Computed values

compound & symmetry & system & lab value & method & magnetic moment [μ_B/atom] \\
\hline
CdCrS2 & R3m & on the lattice of CdCrSe2 & - & DFT-PBEsol & 1.00 \\
CoFe & R$\bar{3}$m & - & CoFe (Pm-3m): saturation moment per atom 2.5 μB (0 K) & DFT-PBE & 1.95 \\
As$_{6}$Cd$_{2}$GdLa$_{2}$ & C2/m & - & - & PBE+U & 0.00 \\
CdMnCl4 & - & sheet, -2% uniaxial strain in its plane, at right angles to a shortest lattice vector & - & DFT-PBEsol & 0.83 \\